Simulation summary

GGA-PBEsol gives MgZn2O3 in C2/m, no. 12 a CBM effective mass of 0.23 m_e. r2SCAN+rVV10 gives BaHfTi2O7 in Imma (at 8 GPa) (remark: doubtful: the result may have an error that comes from the set-up or the analysis) a CBM effective mass of 0.92 m_e. r²SCAN gives Zr2HfO6 in P-3m1, no. 164 a CBM effective mass of 0.97 m_e. PBE+D3 gives ordered In0.75Ga0.25Se0.75S0.25 in P3m1, no. 156 a CBM effective mass of 0.09 m_e. GGA-PBE gives MgHfSi2O7 in C2, no. 5 a CBM effective mass of 0.62 m_e. GLLB-SC gives ordered Ga1.5Al0.5O3 in Cm, no. 8 (biaxially strained by -0.5% in the (100) plane) a CBM effective mass of 0.32 m_e. PBE+D3(BJ) gives ordered ZrS1.25Se0.75 in Pm, no. 6 a CBM effective mass of 0.58 m_e. GGA-PBE gives a 2D slab of Hf3S4Se2 (ΔL/L0 = +1% along the in-plane direction orthogonal to a shortest lattice vector, other dimensions clamped) (remark: doubtful) a CBM effective mass of 0.42 m_e.